Calculated properties

formula, symmetry, case, method, result
orthorhombic AgLaBaSe2S, Cmcm, "(011) slab, top layer Ag, then Se", r2SCAN+rVV10, outward relaxation of surface Ag atoms relative to the slab center -0.23 Å
FeB-type ZrGe, -, "(100) slab, top layer Zr, then Ge", r2SCAN meta-GGA, outward relaxation of surface Zr atoms relative to the slab center -0.37 Å
monoclinic CsVO5Se, P21, "(100) slab, top layer Cs, then O, O, half a plane of O, V and Se", r2SCAN meta-GGA, outward relaxation of surface Cs atoms relative to the slab center -0.18 Å
orthorhombic Sr3GeO, Pnma, "(100) slab, top layer 2 Sr, then Ge", r2SCAN+rVV10, outward relaxation of surface Sr atoms relative to the slab center -0.28 Å
monoclinic RuBi2O6, C2/m, "(001) slab, top layer Bi, then O", r2SCAN meta-GGA, outward relaxation of surface Bi atoms relative to the slab center -0.21 Å
orthorhombic Ti5Si4, Pnma, "(001) slab, top layer half a plane of Ti, then 2 Si, Si, Si, 4 Ti, 4 Ti, Si, Si, 2 Si, 2 Ti and 2 Si", r2SCAN meta-GGA, outward relaxation of surface Ti atoms relative to the slab center -0.04 Å
orthorhombic Nb2Mg3O8, Cmce, "(001) slab, top layer half a plane of Mg2O2, then O, Nb, MgO4, Nb, O and Mg2O2", r2SCAN meta-GGA, outward relaxation of surface Mg atoms relative to the slab center -0.20 Å; outward relaxation of surface O atoms relative to the slab center 0.06 Å
C15 Rh2Eu, -, "(311) slab, top layer half a plane of Rh, then Eu", r2SCAN meta-GGA, outward relaxation of surface Rh atoms relative to the slab center -0.30 Å